Calculated properties

At the HISS level, a peroxide O-O bond arising from self-trapping of holes (net charge +2) in low-density InGaZnO₄ glass (ρ = 4.75 g·cm⁻³) (residing within a few Å of an O atom with states at the top of the valence band, original first shell: 2 Zn at 1.92 and 1.94 Å, 1 In at 2.12 Å) (remark: a learned potential made the glass; not checked against measurements, and a related check on crystals missed; a single hole may be bound too weakly; one site in one model; includes a lasting rearrangement of the glass) shows an effective Hubbard correlation energy U of the defect of -0.67 eV.